[DFT-PBEsol] HgCdC4N4S4 (space group I-4), uniaxially strained by +3% along [100]: ε(0) = 5.9
[DFT-PBEsol] CsRbCd2P2 (space group P4mm) (remark: doubtful): ε(0) = 16.6
[DFT (r2SCAN)] LiTlS (space group P3m1), +1.12% shear strain between [0001] and [1-100]: ε(0) = 12.8
[DFT-PBEsol] Sr3Al2As4 (space group C2/c) (remark: doubtful): ε(0) = 17.6